a-InGaZnO4 cooled at a rate of 270 × 10¹² K/s, Zn atom (bonded to 4 O; 3.85 Å from the defect) at an O vacancy holding one H (charge -1; as H on metal; the missing O was bonded to 2 In and 2 Ga; nearest metals Ga at 1.8 Å, Ga at 2.3 Å, In at 2.5 Å, Zn at 3.4 Å and In at 3.5 Å)
functional: r2SCAN meta-GGA
remark: not checked against measurements; a learned potential made the glass; the structure isn't a minimum in HSE06; it may ionize in a larger cell; metals trap two of the electrons, and in HSE06 such forms are almost never as stable as charge +1; includes a lasting rearrangement of the glass; without the cell's charged background, about 0.2 eV higher per unit of positive charge; with the core hole its sign may differ
initial-state Zn 1s binding-energy shift (relative to its element's mean in the defect-free film): 0.29 eV
initial-state Zn 1s binding-energy shift (relative to the same atom without the defect): 0.31 eV